Computed values

Calculations on an O atom (bonded to 3 In and 1 Ga; 3.37 Å from the defect) at an O vacancy holding one H (charge -1; as H on metal; the missing O was bonded to 2 In and 1 Zn; nearest metals In at 1.4 Å, In at 2.4 Å, Zn at 2.6 Å, Ga at 3.1 Å and In at 3.7 Å) in reduced-density amorphous InGaZnO4 (ρ = 4.75 g cm⁻³) with LAK on r2SCAN geometries (remark: such values missed their lab check; a learned potential made the glass; metals trap two of the electrons, and in HSE06 such forms are almost never as stable as charge +1) yield a C_Q(¹⁷O) of 2.42 MHz.